compound, symmetry, case, method, computed smallest direct gap [eV]
Ga3Al3InP4Sb3, #8, (001) plane strained biaxially by -3%, optB88-vdW, 0.340